Computed values

DFT-r2SCAN predicts that Ta2Ni2Ga intermetallic [P4/mbm, No. 127] has a density of 12.76 g/cm³, an energy above competing phases of 90 meV/atom, a cohesive energy of 5.88 eV/atom and a states at Fermi level of 0.47 per eV per atom. DFT-r2SCAN predicts that KPH2 [P21/m, No. 11] has a density of 1.48 g/cm³, an energy above competing phases of -49 meV/atom and a cohesive energy of 2.58 eV/atom. DFT-r2SCAN gives Mn3F8 (manganese fluoride) [P-1, No. 2] a density of 3.59 g/cm³, an energy above competing phases of 18 meV/atom and a cohesive energy of 4.36 eV/atom. r2SCAN+rVV10 predicts that AgInS2 (silver indium sulfide) [R-3m, No. 166] has a density of 6.07 g/cm³, an energy above competing phases of 5 meV/atom and a cohesive energy of 3.54 eV/atom. In the lab, AgInS2 (chalcopyrite, I-42d) shows a density of 5 g/cm³ (low-temperature form). DFT-r2SCAN gives Li6PdBr8 [Immm] a density of 3.88 g/cm³, an energy above competing phases of 49 meV/atom and a cohesive energy of 3.05 eV/atom. DFT-r2SCAN predicts that Na4Mg(SCN)6 [P-31c, No. 163] has a density of 1.74 g/cm³, an energy above competing phases of 93 meV/atom and a cohesive energy of 4.68 eV/atom. DFT-r2SCAN predicts that SrCaBi intermetallic [I4/mmm, No. 139] has a density of 5.15 g/cm³, an energy above competing phases of -45 meV/atom and a cohesive energy of 3.05 eV/atom. DFT-r2SCAN gives AgF3 (silver fluoride) [Fd-3m, No. 227] a density of 3.25 g/cm³, an energy above competing phases of 39 meV/atom, a cohesive energy of 2.50 eV/atom and a states at Fermi level of 0.37 per eV per atom. DFT-PBEsol predicts that Rb2TiTaTe6 (rubidium titanium tantalum telluride) [P2/c, No. 13] has a density of 5.98 g/cm³ and a states at Fermi level of 0.49 per eV per atom. DFT-PBE predicts that MnTi2O4 [Fd-3m] has a density of 4.52 g/cm³, an energy above competing phases of 162 meV/atom and a cohesive energy of 6.31 eV/atom. Experiment gives it a density of 4.37 g/cm³ (spinel, pycnometry). vdW-DF3-opt2 gives RbNaO (rubidium sodium oxide) [R-3m, No. 166] a density of 3.27 g/cm³ and an energy above competing phases of 40 meV/atom. DFT-r2SCAN predicts that Co2VGe [Fm-3m] has a density of 8.55 g/cm³, an energy above competing phases of 37 meV/atom, a cohesive energy of 4.74 eV/atom and a states at Fermi level of 0.73 per eV per atom.